First-principles data

[r2SCAN+rVV10] α-cristobalite SiO2(101) slab bearing 4.9 single silanols (≡Si-OH) per square nanometer of surface, band of the bend of OH bonded to Si (mixed with the Si-O stretch of OH bonded to Si; motion of the slab's own bonds; the lower in wavenumber of 2 such; one mode per cell) at the reacting site after the step Y-O-H* + HfCl4 → Y-O-HfCl3* + HCl (earlier: YCp3 binds at O-H and loses Cp as CpH, then H2O replaces the grafted group's Cp with OH, releasing CpH (twice)), 1.6 nm² surface cell (remark: such values missed their lab check in r2SCAN+rVV10; one OH had gained or lost an atom beforehand, which the equation doesn't show; the product may have lower forms; less sure, as it couples to atoms that were held): ν̃_harm = 866 1/cm